amorphous In-Ga-Zn-O (In:Ga:Zn = 2:1:2), O atom (bonded to 2 In, 1 Ga and 1 Zn; 3.68 Å from the defect) at interstitial H (charge +1; as a hydroxyl; nearest metals Ga at 2.3 Å, Ga at 2.5 Å, Zn at 2.7 Å, Ga at 3.3 Å and In at 3.3 Å) by HSE06 on r2SCAN geometries (remark: such values missed their lab check; a learned potential made the glass; includes a lasting rearrangement of the glass) -> ¹⁷O quadrupolar coupling constant C_Q 2.45 MHz
amorphous In-Ga oxide (In:Ga = 1:1), O atom (bonded to 2 In and 1 Ga at 1.83 to 2.25 Å), defect-free, quenched sample 3 by HSE06 on r2SCAN geometries (remark: such values missed their lab check; a learned potential made the glass) -> ¹⁷O quadrupolar coupling constant C_Q 4.98 MHz